ordered In0.5Ga12.5N2 [R-3m] / r2SCAN / density: 5.46 g/cm³ / energy above competing phases: 202 meV/atom / cohesive energy: 3.06 eV/atom / states at Fermi level: 0.09 per eV per atom
Ni3Ga2Al intermetallic [P6/mmm] / r2SCAN / density: 6.87 g/cm³ / energy above competing phases: 65 meV/atom / cohesive energy: 4.29 eV/atom / states at Fermi level: 0.36 per eV per atom
BaPbFeNbO6 [Aem2] / r²SCAN+U / density: 7.38 g/cm³ / energy above competing phases: 20 meV/atom
RbAu [Fm-3m] / r²SCAN+rVV10 / density: 5.85 g/cm³ / energy above competing phases: 111 meV/atom / cohesive energy: 2.47 eV/atom [experiment: RbAu (CsCl type, Pm-3m): density 6.78 g/cm³]